perfect crystal of hcp Ru, uniaxial extension normal to (10-11), 0 K, transverse dimensions held constant, no shearing, minimal periodic cell forbids slip, + = tension
functional: r2SCAN
normal stress at 0% elongation: -0.1 GPa
normal stress at 3% elongation: 16.1 GPa
normal stress at 6% elongation: 28.4 GPa
normal stress at 9% elongation: 37.0 GPa
normal stress at 12% elongation: 42.9 GPa
normal stress at 15% elongation: 46.3 GPa

Bi-substituted ZnO (P63mc, Zn-site dopant fraction 1.39%, dopant density 5.9×10²⁰ cm⁻³), neutral dopants on a regular lattice, r2SCAN cell of the dopant-free crystal, SOC off
functional: LAK on r2SCAN geometries
remark: not checked against measurements
M_rms·V_cell for dopant scattering of electrons (q = 0.40 Å⁻¹, states 0.54 eV from Ec): 160 eV Å³

dinickel silicide (No. 62), In diffusing interstitially, lattice constants ordered as b < a < c
functional: PBEsol on r2SCAN geometries
remark: not checked against measurements
migration energy along [010]: 1.87 eV
3D migration barrier: 2.02 eV
formation energy of the highest transition state for In migration, referenced to bulk In: 6.91 eV

the reaction HCl* → Cl* + H* on Si-terminated IrSi(011) (axes b < a < c) precovered with 8.9 Cl per nm², 1.57 nm² cell
functional: harmonic transition-state theory on rev-vdW-DF2
remark: this method missed its lab check on clean surfaces' barriers
log10 of the forward rate coefficient in s⁻¹ at 200 °C: 10.0
log10 of the forward rate coefficient in s⁻¹ at 300 °C: 10.1
log10 of the forward rate coefficient in s⁻¹ at 400 °C: 10.2
log10 kb (s⁻¹ per site, unit coverages) at 300 °C: 5.7

β-Si3N4(0001) with 6.0 NH2 and 6.0 NH per nm², band of the Si-N stretch of NH2 bonded to Ru and Si (mixed with the motion of the slab's own bonds; one mode per cell) at the reacting site after the step Ru(dmbd)(CO)3 → Ru(dmbd)(CO)2* + CO (dmbd = 2,3-dimethylbutadiene), 1.5 nm² cell
functional: r2SCAN+rVV10
remark: the product may have lower forms
average interatomic distance in the bonds that stretch: 1.780 angstrom
k∥ (Cartesian, interatomic, along the bond): 14.5 eV/Å²
band composition (share of the assigned motion): 75 %

amorphous GaZnO_x (Ga/Zn = 5/1), Ga atom (bonded to 5 O; to 6 O without the defect; 1.98 Å from the defect) at an O vacancy (charge +2; the missing O was bonded to 3 Ga; nearest metals Ga at 2.0 Å, Ga at 2.1 Å, Ga at 2.7 Å, Ga at 2.9 Å and Ga at 3.3 Å)
functional: r2SCAN
remark: such values missed their lab check; a learned potential made the glass; includes a lasting rearrangement of the glass
⁷¹Ga QCC (C_Q): -17.4 MHz
asymmetry parameter of the nuclear quadrupole interaction: 0.71

alpha-cristobalite SiO2 (101) surface carrying 4.9 × 10¹⁴ single silanols/cm², band of the antisymmetric C-H stretch of CH3 bonded to N (the lower in wavenumber of 2 such; 3 modes per cell) at the reacting site after the step Zn-O-H* + Hf(NMe2)4 → Zn-O-Hf(NMe2)3* + HNMe2 (earlier: ZnMe2 binds at O-H and loses Me as CH4, then H2O replaces the grafted group's Me with OH, releasing CH4), cell area 1.6 nm²
functional: r2SCAN+rVV10
remark: such values missed their lab check in r2SCAN+rVV10; the product may have lower forms
ω_harm (lowest mode of the band): 2975 cm^-1
ω_harm (highest mode of the band): 2986 cm^-1

the gas-phase dissociative ionization e⁻ + HfCl3(NMe2) → HfCl3 + NMe2⁺ (rearranged) + 2 e⁻
functional: B2GP-PLYP-D3(BJ)//ωB97X-D3(BJ)
remark: not checked against measurements
thermochemical threshold at 0 K: 10.06 eV

a parallel bilayer of CdI2-type CaCl2 in AbC AbC stacking, sites lettered from the bottom, anions in capitals
functional: rev-vdW-DF2 with spin-orbit coupling
remark: not checked against measurements
valence band edge vs. the vacuum level above the top surface (at 0.19 of the way along Γ→K): -8.161 eV
fraction of the VBM state localized on layer 1 from the bottom: 50 %
fraction of the VBM state localized on layer 2 from the bottom: 50 %
conduction band minimum at M relative to the top vacuum level: -2.730 eV
wavefunction weight on layer 1 from the bottom at the conduction band edge Ec: 50 %
wavefunction weight on layer 2 from the bottom at the conduction band edge Ec: 50 %

ruthenium aluminide (No. 221), fluorine atoms randomly occupying ruthenium lattice sites, 6.1 defects per 100 lattice sites, i.e. 12% of the Ru sublattice
functional: PBEsol
remark: many defects may have changed form on relaxing; not fully relaxed
rms displacement u_rms of atoms from their lattice sites: 0.28 angstrom
peak principal strain w.r.t. the perfect crystal of equal volume, any cell, error up to 2 percentage points: 0.2 %

amorphous GaZnO_x (Ga/Zn = 1/5), O atom (bonded to 1 Ga and 3 Zn; 2.89 Å from the defect) at interstitial H (charge -1; as H on metal; nearest metals Zn at 1.7 Å, Zn at 2.0 Å, Zn at 2.4 Å, Zn at 2.5 Å and Zn at 2.9 Å)
functional: r2SCAN
remark: such values missed their lab check; a learned potential made the glass; usually not the lowest form at this charge
¹⁷O NMR quadrupolar coupling parameter C_Q: 3.22 MHz
asymmetry parameter of the nuclear quadrupole interaction: 0.62

reaction Rh(EtCp)(cod)* → Rh(cyclo[CH2CH2CHCHCH2CHCHCH])(EtCp)* + H* on Rh(111) precovered with 5.7 CO per nm², 1.57 nm² cell, cod: 1,5-cyclooctadiene
functional: harmonic transition-state theory on r2SCAN+rVV10//rev-vdW-DF2
remark: the same calculation in rev-vdW-DF2 missed its lab check on clean surfaces' barriers; the barrier may be too high, as the path starts above the reactants' lowest state; any barrier to entering the layer is left out; the slab's lower magnetic state isn't used; may be too fast, as any rise to the separated fragments isn't counted
common logarithm of the reaction probability per surface collision from the gas phase at 300 °C, layer blocking not included: 0.0

the product complex of the gas-phase ligand exchange TaCl5 + Ga(CH3)3 → Ta(CH3)Cl4 + Ga(CH3)2Cl, singlet
functional: ωB97X-D3(BJ)
r(Ta–Cl) of the scissile bond: 2.53 angstrom
Mayer bond index of the Ta-Cl bond that the reaction cleaves: 0.63
r(Ga–C) of the scissile bond: 3.79 angstrom
Mayer bond index of the Ga-C bond that the reaction cleaves: 0.00
Ta–C separation for the bond created by the reaction: 2.17 angstrom
Ta-C Mayer bond order (bond formed by the reaction): 1.11

an O vacancy with added N near the interface of amorphous SiO2 on amorphous InGaZnO4 (model 2), 1.2 Å into the amorphous InGaZnO4 from interface 1
functional: HSE06
remark: one site in one model
net spin magnetic moment in charge state +5: 0.00 Bohr magnetons
N–O bond length, the shortest bond of the N atom, in charge state +5: 1.192 angstrom
Q(N) from IAO analysis, charge state +5: 0.24 e

polar Pca2₁ phase of HfO2 with 6.25 cat.% Y and compensating vacancies on 1.56% of O sites, uniform switching through the tetragonal structure, (111) film, ε_biax = -1%, one quasirandom Hf30Y2O63 cell
functional: r2SCAN+rVV10
volume per cation site (TS): 33.22 Å³
theoretical bandgap energy (at the transition state): 4.30 eV

complex of MoH(O)2F with SiF(CH3)3 formed when MoO2F2 and SiH(CH3)3 exchange ligands in the gas phase, singlet state
functional: PW6B95-D3(BJ)//ωB97X-D3(BJ)
remark: not checked against measurements
relative enthalpy ΔH at 298 K (isolated reactants taken as zero): -66.9 kJ mol⁻¹

amorphous phase of Ta2O5, reaction Ta-O + HCl → Ta-Cl + H-O of one molecule with one Ta-O bond, single reaction site picked for a low TS: breaking bond 2.01 Å, first shell of attacked Ta 5 O, first shell of leaving O 3 Ta, angles to the bond at leaving atom 100° and 141°
functional: PBE0-D3(BJ) on r2SCAN+rVV10 geometries
remark: the same calculation in r2SCAN+rVV10 missed its lab check on reaction energies; a learned potential made the glass; the search is unsure in glasses with a metal; the attacked bond doesn't fully break
net reaction energy E_rxn (reference: molecule in vacuum and empty glass matrix, negative values favorable): 0.15 eV

inward hopping of F at the Cu (100) facet, the most weakly bound atom of an adsorbed layer of 10.2 F atoms/nm² (6 per cell), with the others left on the surface, from its most stable site on the surface to that 2.15 to 4.3 Å deep
functional: RPBE on rescaled rev-vdW-DF2 geometries
remark: not checked against measurements; a lower route may have been missed; the saddle leads to a state with another adatom moved
overall classical barrier height (ZPE excluded): 2.39 eV

V_Ga near the interface of Si3N4 on the polar faces of Al0.25Ga0.75N, 3.2 Å into the Al0.25Ga0.75N from interface 1, the metal face, (0001), of Al0.25Ga0.75N against Si3N4, at a site bonded to 4 N, Fermi level at the VBM of Al0.25Ga0.75N, against α-Ga
functional: HISS
remark: one site in one model; the defect moves or rebonds away from this site; a hybrid's energy for a metal is a doubtful reference; not checked against measurements
formation energy of the +4 charge state: 3.17 eV
formation energy of the +3 charge state: 3.78 eV

hexagonal La2O3 (P-3m1), Si on La's site next to interstitial O, charge 0, spin 1/2, about C1 symmetry, nucleus: O with 1 O at 2.20 Å and 5 La at 2.49 to 2.84 Å, with the most spin
functional: r2SCAN on HSE06 geometries
remark: this charge is never the stable one
oxygen-17 quadrupole coupling constant (QCC): -8.09 MHz
∫(ρ↑ − ρ↓) dV over the atom's Voronoi cell: 0.520 electrons

ZrO2:La (6.25 cat%) in the monoclinic P21/c phase with compensating V_O on 1.56% of sites, in-plane lattice fixed to the polar phase's (001) plane at -3% biaxial strain, most stable orientation of this phase, one Zr30La2O63 special quasirandom structure
functional: r2SCAN
remark: not checked against measurements
ΔE relative to the polar Pca2_1 film: -13.0 meV per formula unit

GaAs (110) surface, otherwise clean, reaction H* + H* → H2(g) (recombinative desorption) at two bonded surface atoms (In-H and As-H), 1.35 nm² surface cell
functional: transition-state theory on ωB97M-V//r2SCAN+rVV10
remark: r2SCAN+rVV10 missed its lab check on barriers; a higher saddle may lie on the way
base-10 logarithm of the barrier-crossing rate constant in s⁻¹ at 400 °C: 0.6
base-10 logarithm of the barrier-crossing rate constant in s⁻¹ at 550 °C: 2.9
base-10 logarithm of the barrier-crossing rate constant in s⁻¹ at 700 °C: 4.5

interstitial H in amorphous In-Si-Zn oxide (In:Si:Zn = 3:1:2), mean over samples
functional: HISS + transition-state theory with r2SCAN prefactors
remark: a learned potential made the glass; the activation energy is too high, to judge by measurements on In-Ga-Zn oxides
log₁₀(D / cm² s⁻¹) at 100 °C for EF = E_CBM, including trapping at q = -1: -18.4
log₁₀(D / cm² s⁻¹) at 200 °C for EF = E_CBM, including trapping at q = -1: -14.8
log₁₀(D / cm² s⁻¹) at 300 °C for EF = E_CBM, including trapping at q = -1: -12.4
log₁₀(D / cm² s⁻¹) at 400 °C for EF = E_CBM, including trapping at q = -1: -10.8

amorphous InGaO_x (In/Ga = 1/2), Ga atom (bonded to 4 O at 1.82 to 1.88 Å) (the higher in coupling of 2 such), no defects, quench #5
functional: r2SCAN
remark: such values missed their lab check; a learned potential made the glass; the sign means little, as η is near 1
⁷¹Ga QCC (C_Q): -8.0 MHz
asymmetry parameter of the nuclear quadrupole interaction: 0.97